Simulation summary

Formula  Space group  Case  observed  Functional  Calculated bandgap energy [eV]
Ta4VC4  I4/m, tetragonal  -  -  GAM  0.00
PdAgSn2  P-3m1  (10-10) surface, 10.8 Å film  -  DFT-HSE06  0.00
Ca2Hg2Zn3S7  Cm, monoclinic  -  -  DFT-HSE06  2.42
V3Si  Fm-3m, cubic  -  V3Si (phase not stated): band gap = 0 eV (a metal, no gap)  PBEsol+DMFT  0.00
ZrTi5Co4Si6  Amm2  -  -  DFT-PBEsol  0.00
GeSi2(110) surface  I41/amd, tetragonal  8.3-Å-thick slab passivated with hydrogen  -  DFT-HSE06  2.10
ordered Sr0.5Ca0.5MgAg2  Pmm2, orthorhombic  -  -  DFT-r2SCAN  0.00
Fr2RbSb  P63/mmc, hexagonal  -  -  HISS  0.41
Sc4Co2Cu  R-3m, rhombohedral  -  -  HISS  0.00
InGa3Te10  Cm  -  -  HSE06+D3  1.23
MgZn2S2Te(100) surface  Imm2, orthorhombic  film thickness 10.0 Å  -  HISS  2.93
TeP2O6F2  P-3  sheet, 2 layers  -  r2SCAN+D3(BJ)  4.42